| Compound | Symmetry | Case | Theory | Remark | Closest germanium–sulfur distance, charge state +4 [Å] | Ge dopant offset from the lattice site at q = +4 [Å] | Closest germanium–zinc distance, charge state +1 [Å] | Ge dopant offset from the lattice site at q = +1 [Å] | Closest germanium–zinc distance, charge state 0 [Å] | Ge dopant offset from the lattice site at q = 0 [Å] |
|---|---|---|---|---|---|---|---|---|---|---|
| ordered ZnSe₀.₂₅S₀.₇₅ | P4̄3m, No. 215 | substitutional Ge on the Se site, an ordered alloy | DFT-HSE06 | this charge state isn't settled | 2.36 | 1.86 | 2.60 | 0.00 | 2.43 | 0.03 |